According to r²SCAN+U, LiBa2MoO6 (space group Fm-3m) has a maximum magnetic moment on an individual atom of 0.18 μB, a volume magnetization μ0M of 0.09 T, an absolute spin polarisation at the Fermi level of 100 % and an energy advantage of parallel spin alignment over the best alternative arrangement of 11 meV per magnetic atom.
According to HSE06, ZnBeS2 (space group P3m1) has a theoretical energy gap of 4.20 eV.
According to VASP (PBEsol with hybrid band edges), Ge, doped with 10^19.2 cm⁻³ Ga, grown at 600 °C has a log10 hole carrier concentration (cm-3) of 19.20, a log10 of the solid solubility limit in atoms/cm³ of 20.39 and a chemical potential excess over saturation of -0.541 eV.
According to r²SCAN, ThCu5Sb (space group #11) has a formation enthalpy of -0.19 eV per atom.
At the HSE06 level, Ag2Re3Se6 (space group #15) shows a theoretical energy gap of 1.79 eV.
According to r²SCAN+rVV10, Sc5Sn4O8F7 (space group #12) has a formation enthalpy of -3.16 eV per atom.
At the BEEF-vdW level, Gd3O4I (space group #119) shows a ρ_calc of 6.57 g cm⁻³.
At the HSE (25% exact exchange in Si, 33% in Ge) level, Si, doped with 10^19.4 cm⁻³ B, grown at 900 °C shows an acceptor ionization energy of 0.0283 eV.